Calculated properties

We ran GGA-PBE on Ge3Si3N8 (space group Pm) (+0.5% uniaxial strain along [100]) and found that its energy relative to the unstrained cell is 0.211 meV/atom and its uniaxial stress, positive in tension is 1.258 GPa.
We ran PET-OMat-S (machine-learned potential) on a two-dimensional (2D) nanosheet of BiSbSe2Te (+1% biaxial strain in its plane) and found that its energy relative to the unstrained cell is 1.363 meV/atom and its mean in-plane stress, positive in tension is 0.694 N/m.
We ran MACE-MPA-0 (machine-learned potential) on ordered CdS0.25Se0.25Te0.5 (space group P3m1) (+2% uniaxial strain along [0001], other dimensions held) and found that its energy relative to the unstrained cell is 2.577 meV/atom and its uniaxial stress, positive in tension is 1.258 GPa.
When FeNiHf2O6 (space group R3) (+4.5% biaxial strain in the (0001) plane, other dimensions held) is calculated with SevenNet-0 (machine-learned potential), the energy relative to the unstrained cell is 50.19 meV/atom and the mean in-plane stress, positive in tension is 14.26 GPa.
We ran SevenNet-l3i5 (machine-learned potential) on FeCoNi (space group P3m1) (+3% uniaxial strain along [0001], other dimensions held) and found that its energy relative to the unstrained cell is 14.06 meV/atom and its uniaxial stress, positive in tension is 12.77 GPa.
We ran PET-OMat-S (machine-learned potential) on beta-Si3N4 (+2% uniaxial strain along [0001]) and found that its energy relative to the unstrained cell is 5.992 meV/atom and its uniaxial stress, positive in tension is 8.905 GPa.
When ordered NaReAs0.5P0.5 (space group P4mm) (+3% biaxial strain in the (001) plane) is calculated with PET-OMat-S (machine-learned potential), the energy relative to the unstrained cell is 14.85 meV/atom and the mean in-plane stress, positive in tension is 4.390 GPa.
When Si3Ge2Sn (space group Imm2) (-2.4% biaxial strain in the (001) plane) is calculated with GFN1-xTB (tight binding), the energy relative to the unstrained cell is 9.361 meV/atom and the mean in-plane stress, positive in tension is -2.603 GPa.
We ran PET-OMat-S (machine-learned potential) on NbWTi2O8 (space group Pm) (-0.5% biaxial strain in the (001) plane) and found that its energy relative to the unstrained cell is 0.464 meV/atom and its mean in-plane stress, positive in tension is -1.242 GPa.
When ordered In0.5Ga0.5N (space group Cm) (+3% uniaxial strain along [100], other dimensions held) is calculated with GGA-PBE, the energy relative to the unstrained cell is 8.820 meV/atom and the uniaxial stress, positive in tension is 6.847 GPa.
When WS2 (space group P6_3/mmc) (-2.4% biaxial strain in the (0001) plane) is calculated with PET-MAD-S 1.6+D3(BJ) (machine-learned potential), the energy relative to the unstrained cell is 21.45 meV/atom and the mean in-plane stress, positive in tension is -8.089 GPa.
When Nb2AsP (space group Imm2) (+1.6% biaxial strain in the (001) plane) is calculated with GGA-PBEsol, the energy relative to the unstrained cell is 8.847 meV/atom and the mean in-plane stress, positive in tension is 5.573 GPa.